DFT results

We ran SevenNet-0 (machine-learned potential) on Ga4AlAsSb4 (R3m) and found that its incompressibility is 45 GPa.
We ran GGA-PBEsol on InGa2NSb2 (Cm) and found that its incompressibility is 64 GPa.
When SrGaSn3 (I4mm) is calculated with PET-OMAD-S (machine-learned potential) (remark: doubtful: this method may have relaxed the cell to another structure than the given one), the incompressibility is 43 GPa.
Experimentally, CdCO3 (R-3c) has a bulk modulus of 97 GPa. We ran r²SCAN on otavite (CdCO3) (R-3c) and found that its incompressibility is 107 GPa.
When La3In2 (I4/mmm) is calculated with HSE, the incompressibility is 35 GPa.
We ran GGA-PBEsol on La2Ru2SiGe (Imma) and found that its incompressibility is 79 GPa.
When ZrMoV4 (F-43m) is calculated with PET-OMat-S (machine-learned potential), the incompressibility is 153 GPa.
We ran MACE-MPA-0 (machine-learned potential) on ZnIr2Sn2 (P-3m1) and found that its incompressibility is 133 GPa.
We ran HSE on SrPtO3 (Cmcm) and found that its incompressibility is 165 GPa.
We ran N12 on CdSc2S4 (P-42m) and found that its incompressibility is 29 GPa.
Experimentally, HfO2 (PbCl2 type, Pnma) at ambient pressure has a bulk modulus of 340 GPa. We ran PET-OMAD-S (machine-learned potential) on t-HfO2 (P = 5 GPa) and found that its incompressibility is 216 GPa.
When ZnHg4S2Te3 (R3m) is calculated with Stillinger-Weber (force field), the incompressibility is 51 GPa.